Computed values

At the HSE06 level, the B-Li pair (B_Si–Li_i) in low quartz (SiO2) (charge +1, spin 1/2, about C1 symmetry, nucleus: O with 2 Si at 1.60 to 1.63 Å, 2.51 Å from the atom with the most spin) shows a ¹⁷O A-tensor eigenvalue of smallest magnitude of 8.48 MHz, a ¹⁷O principal hyperfine coupling constant (middle by magnitude) of 8.59 MHz, a ¹⁷O HFC principal value A_ii (greatest in magnitude) of -30.4 MHz and a core correction A_1c to the ¹⁷O Fermi-contact hyperfine coupling of 10.6 MHz.
According to HSE06, F on O's site next to Ti on Hf's site in HfSiO4 (I41/amd) (charge -1, spin 1, about Cs symmetry, nucleus: O with 1 Si at 1.60 Å, 1 Hf at 2.17 Å and 1 Ti at 2.19 Å, 2.19 Å from the atom with the most spin, mean of 2 alike) has a ¹⁷O A-tensor eigenvalue of smallest magnitude of 2.38 MHz, a ¹⁷O principal hyperfine coupling constant (middle by magnitude) of 3.00 MHz, a ¹⁷O HFC principal value A_ii (greatest in magnitude) of 4.00 MHz and a core correction A_1c to the ¹⁷O Fermi-contact hyperfine coupling of 0.06 MHz.
At the HSE06 level, an Ir dopant on a Ga site (IrGa) in β-Ga2O3 (charge +1, spin 1/2, on the Ga site with 6 O at a mean 2.00 Å, about Cs symmetry, nucleus: O with 2 Ga at 1.86 to 1.98 Å and 1 Ir at 1.99 Å, 1.99 Å from the atom with the most spin, mean of 2 alike) shows a ¹⁷O A-tensor eigenvalue of smallest magnitude of 0.75 MHz, a ¹⁷O principal hyperfine coupling constant (middle by magnitude) of 2.35 MHz, a ¹⁷O HFC principal value A_ii (greatest in magnitude) of -20.4 MHz and a core correction A_1c to the ¹⁷O Fermi-contact hyperfine coupling of 4.94 MHz.
According to HSE06, the La-Si pair (LaZr–SiHf) in ZrHfO4 (No. 7) (polar orthorhombic phase, Hf and Zr in alternate (001) planes, charge 0, spin 1/2, about C1 symmetry, nucleus: O with 1 Si at 1.70 Å, 2 Zr at 2.27 to 2.41 Å and 1 Hf at 2.71 Å, 2.59 Å from the atom with the most spin) (remark: a lower, rearranged state exists) has a ¹⁷O A-tensor eigenvalue of smallest magnitude of -0.34 MHz, a ¹⁷O principal hyperfine coupling constant (middle by magnitude) of -0.41 MHz, a ¹⁷O HFC principal value A_ii (greatest in magnitude) of -11.2 MHz and a core correction A_1c to the ¹⁷O Fermi-contact hyperfine coupling of 2.77 MHz.
At the HSE06 level, the Ga-vacancy pair (GaAl–VAl) in α-Al2O3 (No. 167) (charge -2, spin 1/2, about C1 symmetry, nucleus: O with 4 Al at 1.86 to 2.04 Å, 2.48 Å from the atom with the most spin) shows a ¹⁷O A-tensor eigenvalue of smallest magnitude of 2.15 MHz, a ¹⁷O principal hyperfine coupling constant (middle by magnitude) of 2.27 MHz, a ¹⁷O HFC principal value A_ii (greatest in magnitude) of -59.8 MHz and a core correction A_1c to the ¹⁷O Fermi-contact hyperfine coupling of 17.1 MHz.
At the HSE06 level, Be on Zr's site in monoclinic ZrO2 (P21/c) (charge -1, spin 1/2, about C1 symmetry, nucleus: O with 3 Zr at 2.10 to 2.20 Å and 1 O at 2.19 Å, 2.19 Å from the atom with the most spin) (remark: this charge is never the stable one) shows a ¹⁷O A-tensor eigenvalue of smallest magnitude of -2.84 MHz, a ¹⁷O principal hyperfine coupling constant (middle by magnitude) of -3.67 MHz, a ¹⁷O HFC principal value A_ii (greatest in magnitude) of -160 MHz and a core correction A_1c to the ¹⁷O Fermi-contact hyperfine coupling of 45.1 MHz.
At the HSE06 level, the Ca-Nb pair (CaHf–NbHf) in monoclinic HfO2 (No. 14) (charge -2, spin 1/2, about C1 symmetry, nucleus: O with 3 Hf at 2.08 to 2.28 Å and 1 Nb at 2.27 Å, 2.27 Å from the atom with the most spin) shows a ¹⁷O A-tensor eigenvalue of smallest magnitude of 2.07 MHz, a ¹⁷O principal hyperfine coupling constant (middle by magnitude) of 3.71 MHz, a ¹⁷O HFC principal value A_ii (greatest in magnitude) of -6.57 MHz and a core correction A_1c to the ¹⁷O Fermi-contact hyperfine coupling of 1.19 MHz.
At the HSE06 level, a Tc dopant on an In site (TcIn) in bixbyite In2O3 (charge +1, spin 3/2, on the In site with 6 O at a mean 2.18 Å, about S6 symmetry, nucleus: O with 1 Tc at 2.04 Å and 3 In at 2.19 to 2.27 Å, 2.04 Å from the atom with the most spin, mean of 6 alike) shows a ¹⁷O A-tensor eigenvalue of smallest magnitude of -1.62 MHz, a ¹⁷O principal hyperfine coupling constant (middle by magnitude) of -2.74 MHz, a ¹⁷O HFC principal value A_ii (greatest in magnitude) of 3.97 MHz and a core correction A_1c to the ¹⁷O Fermi-contact hyperfine coupling of 1.26 MHz.
According to HSE06, the Cu-In pair (CuZn–InZn) in ZnO (charge +1, spin 1/2, about C1 symmetry, nucleus: O with 1 Cu at 1.91 Å and 3 Zn at 1.96 to 1.99 Å, 1.91 Å from the atom with the most spin) has a ¹⁷O A-tensor eigenvalue of smallest magnitude of -2.35 MHz, a ¹⁷O principal hyperfine coupling constant (middle by magnitude) of -3.08 MHz, a ¹⁷O HFC principal value A_ii (greatest in magnitude) of -30.8 MHz and a core correction A_1c to the ¹⁷O Fermi-contact hyperfine coupling of 7.17 MHz.
At the HSE06 level, a S dopant on an O site (SO) in quartz-type GeO2 (charge +1, spin 1/2, about C1 symmetry, nucleus: O with 2 Ge at 1.74 to 1.75 Å, 2.94 Å from the atom with the most spin) (remark: a lower, rearranged state exists) shows a ¹⁷O A-tensor eigenvalue of smallest magnitude of 2.22 MHz, a ¹⁷O principal hyperfine coupling constant (middle by magnitude) of 2.36 MHz, a ¹⁷O HFC principal value A_ii (greatest in magnitude) of -9.75 MHz and a core correction A_1c to the ¹⁷O Fermi-contact hyperfine coupling of 3.14 MHz.